Simulation summary

r²SCAN+rVV10 predicts that C12H8MnN10 (space group P-1) has an energy separation to the next valence band of the same spin of 0.34 eV. r²SCAN predicts that VMg2SbO6 (space group R3) has an energy separation to the next valence band of the same spin of 0.04 eV. r²SCAN predicts that PdCuCaF6 (space group P42nm) has an energy separation to the next valence band of the same spin of 0.58 eV. r²SCAN+U gives MgMnSiO5 (space group P-1) an energy separation to the next valence band of the same spin of 0.01 eV. r²SCAN+rVV10 predicts that CeLa3K4Te8 (space group R-3m) has an energy separation to the next valence band of the same spin of 0.80 eV and an E_VBM − E_VBM(opposite spin) of 0.77 eV. r²SCAN+rVV10 predicts that Pt3MnO8 (space group R-3m) has an energy separation to the next valence band of the same spin of 0.07 eV. r²SCAN+rVV10 gives Rb3CeSb2Te6 (space group C2/m) an energy separation to the next valence band of the same spin of 0.70 eV and an E_VBM − E_VBM(opposite spin) of 0.70 eV. r²SCAN+rVV10 predicts that NpYK2Te4 (space group P2/m) has an energy separation to the next valence band of the same spin of 0.00 eV. r²SCAN+rVV10 predicts that CrNiCs2Se4 (space group C2/c) has an energy separation to the next valence band of the same spin of 0.01 eV. r²SCAN+rVV10 gives CuC10N4H4S4Cl2 (space group P-1) an energy separation to the next valence band of the same spin of 0.09 eV. r²SCAN+U gives BiNiO3 (space group P21/m) an energy separation to the next valence band of the same spin of 0.01 eV. r²SCAN+U predicts that CrSrRbF6 (space group Imma) has an energy separation to the next valence band of the same spin of 0.00 eV and an E_VBM − E_VBM(opposite spin) of 1.87 eV. r²SCAN+rVV10 predicts that NpI2Br2 (space group P2/m) has an energy separation to the next valence band of the same spin of 0.02 eV. r²SCAN+U predicts that LiGd2FeO6 (space group R-3) has an energy separation to the next valence band of the same spin of 0.31 eV. r²SCAN+U predicts that Fe4Cu3HoO12 (space group Im-3) has an energy separation to the next valence band of the same spin of 0.00 eV. r²SCAN+rVV10 gives MnSb2Te4 (space group C2/m) an energy separation to the next valence band of the same spin of 0.06 eV. r²SCAN predicts that TaRu3Ba4O12 (space group R-3m) has an energy separation to the next valence band of the same spin of 0.10 eV. r²SCAN+rVV10 gives C18H12Br5Fe2N6S6 (space group R3) an energy separation to the next valence band of the same spin of 0.03 eV and an E_VBM − E_VBM(opposite spin) of 0.01 eV. r²SCAN+U gives Li5CrO4 (space group P2/m) an energy separation to the next valence band of the same spin of 0.00 eV. r²SCAN+rVV10 predicts that C9H12CuN2O7 (space group P-1) has an energy separation to the next valence band of the same spin of 0.00 eV and an E_VBM − E_VBM(opposite spin) of 0.04 eV. r²SCAN predicts that NpBi2Li3Se6 (space group C2/m) has an energy separation to the next valence band of the same spin of 0.09 eV. r²SCAN+U gives Nb2CoRa3O9 (space group P-3m1) an energy separation to the next valence band of the same spin of 0.01 eV. r²SCAN predicts that ZnVO(AsO4) (space group Pnma) has an energy separation to the next valence band of the same spin of 0.00 eV. r²SCAN predicts that PtKO2 (space group Cmcm) has an energy separation to the next valence band of the same spin of 0.00 eV.